First-principles data

InGaZnO4 in a low-density amorphous state at 4.75 g/cm³, O atom (bonded to 2 Ga and 1 Zn; 2.78 Å from the defect) at an O vacancy holding one H (charge +1; as H on metal; the missing O was bonded to 1 In, 2 Ga and 1 Zn; nearest metals Ga at 1.9 Å, Ga at 2.2 Å, In at 2.3 Å, Zn at 2.5 Å and Ga at 3.0 Å)
functional: HSE06 on r2SCAN geometries
remark: such values missed their lab check; a learned potential made the glass
¹⁷O quadrupole coupling constant (C_Q): 5.92 MHz